Computed values

According to GW (G₀W₀@PBE), In3AlP2As2 (Cm) has a theoretical direct gap Eg,dir of 1.263 eV.